{"formula": "BaAg2IrF8", "sg": "P2/m", "xc": "r2SCAN", "volume [Å^3/atom]": 15.4}